Within PET-OMat-S (machine-learned potential), hexagonal Co$_3$Ru$_3$Ge$_2$Si in P$\bar{6}$2m, #189 (remark: doubtful: the cell and its end members may not have kept one structure) is found to have a ΔE$_{mix}$ vs. P$\bar{6}$2m Ru$_6$Ge$_2$Si and P$\bar{6}$2m Co$_6$Ge$_2$Si of 20.95 meV atom⁻¹.